Task: estimate the PBEsol result for the (110) surface of Ta4WRu [P4/mmm] (9.0 Å film).
Answer: mean density of states in a window of roughly ±0.2 eV centred on EF 0.808 states/eV per atom